DFT results

Within r2SCAN+rVV10, Lu3InSe5 (#11) is found to have a ΔH_f of -1.77 eV atom⁻¹.

Within r²SCAN, MoAl6 (#63) is found to have a ΔH_f of -0.11 eV atom⁻¹.

Within r²SCAN, LiIn(CO3)2 (#148) is found to have a ΔH_f of -1.75 eV atom⁻¹.

Within r2SCAN+U, BaGd2CoO5 (#71) is found to have a ΔH_f of -3.07 eV atom⁻¹.